Simulation summary

PBEsol+D3(BJ) gives a (001)-oriented surface of CZn2 (space group P42/mnm, tetragonal) (6.6-Å-thick slab) a work function of 5.05 eV.
AM05 gives a neutral Te-on-Sb antisite (site 1 of 3) in a sheet of BiSb3Te6 (20-atom cell) a work function of 4.45 eV.
DFT-PBE gives a nanosheet of Hf2Se6Ti (space group R-3, rhombohedral) (2 ML) a work function of 5.26 eV.
DFT-PBE gives a (100)-oriented surface of Ge3LaRh (space group I4mm, tetragonal) (6.7-Å-thick slab) a work function of 3.92 eV.
DFT-PBEsol gives a (110)-oriented surface of fluorite-type Al2Cu (12.2-Å-thick slab) a work function of 4.52 eV.
DFT-PBE gives a (001)-oriented surface of C49 titanium disilicide (7.1-Å-thick slab) a work function of 4.53 eV. Experimentally, TiSi2 (Fddd) has a work function of 3.95 eV.
DFT-r2SCAN gives a (010)-oriented surface of FeB-type titanium monosilicide (space group Pnma, orthorhombic) (9.1-Å-thick slab) a work function of 3.94 eV.
DFT-PBEsol predicts that a (110)-oriented surface of B2 RuTi (space group Pm-3m, cubic) (12.9-Å-thick slab) has a work function of 4.52 eV.
DFT-PBE gives an As substitutional on S in a sheet of SnS2 (tin disulfide) (on 1 of 24 sublattice sites) (remark: doubtful) a work function of 6.32 eV.
DFT-r2SCAN predicts that a (0001)-oriented surface of hexagonal tungsten disilicide (space group P6222, hexagonal) (6.6-Å-thick slab) has a work function of 4.29 eV. Measurements on WSi2 (I4/mmm) find a work function of 4.62 eV.
DFT-PBE predicts that a slab model of the (11-20) surface of NiAs (nickel arsenide) (thickness ~7 Å, Mn replacing the outermost Ni atoms) has a work function of 4.74 eV.
DFT-PBEsol predicts that a slab model of the (100) surface of TaW (thickness ~10 Å, Nb replacing the outermost Ta atoms) has a work function of 4.00 eV.
DFT-PBEsol gives a (11-20)-oriented surface of CoCu (space group P-6m2, hexagonal) (7.4-Å-thick slab) a work function of 4.50 eV.
DFT-PBE gives a (010)-oriented surface of NaS4ScY2 (space group C2/m, monoclinic) (3.9-Å-thick slab) a work function of 2.57 eV.
DFT (LDA) predicts that a (110)-oriented surface of B2Fe3Ni (space group Fmm2, orthorhombic) (3.5-Å-thick slab) has a work function of 4.83 eV.
WC gives a (010)-oriented surface of MnP-type platinum monogermanide (space group Pnma, orthorhombic) (7.5-Å-thick slab) a work function of 4.68 eV.
DFT (LDA) gives a (010)-oriented surface of CrB-type NiZr (19.7-Å-thick slab) a work function of 3.85 eV.
DFT-r2SCAN predicts that a (010)-oriented surface of HfSiTa (space group Ima2, orthorhombic) (12.6-Å-thick slab) has a work function of 3.47 eV.
DFT (LDA) predicts that a neutral In vacancy in a sheet of GeIn2Te4 (28-atom cell) (remark: doubtful) has a work function of 5.42 eV.
DFT-PBE predicts that a (100)-oriented surface of InBi (indium bismuthide) (space group P4/nmm, tetragonal) (12.2-Å-thick slab) has a work function of 4.11 eV.
DFT (LDA) gives a (010)-oriented surface of O4TiV (space group Cmmm, orthorhombic) (9.8-Å-thick slab) a work function of 5.43 eV.
DFT-PBEsol gives a nanosheet of ReS4W (space group Cm, monoclinic) (2 ML) a work function of 4.22 eV.
PBE+D3(BJ) gives a nanosheet of MoNbS3Se (space group Cm, monoclinic) (2 ML) (remark: doubtful) a work function of 5.97 eV.
PBE+rVV10L gives a slab model of the (100) surface of GeNi2Si (film thickness ~9 Å) a work function of 4.66 eV.